DFT results

| formula | symmetry | case | experimental value | functional | remark | result |
|---|---|---|---|---|---|---|
| Ga2SiSe | No. 122 | (1 1 0) face, thickness t = 8.0 Å | - | PET-OMat-S (machine-learned potential) | - | γ_surf 0.6 J/m^2 |
| IrK4O4 | No. 12 | chlorine dopant on an oxygen site, 1/16 substitution | - | r²SCAN | - | net magnetic moment of the simulation cell (spin only) 11 Bohr magnetons; largest single-site spin moment (m_max) 1.359 Bohr magnetons |
| AgTi2 | No. 139 | - | a = 2.96, c = 11.85 Å (MoSi2 type (C11b), converted to the accepted unit cell) | r²SCAN | - | unit-cell edge length a 2.933 angstrom; cell length c 11.91 angstrom |
| NiRuY2 | No. 225 | (1 1 0) face, thickness t = 7.1 Å | - | HSE06 | doubtful | DOS within ~0.2 eV of E_F 0.469 states/eV per atom |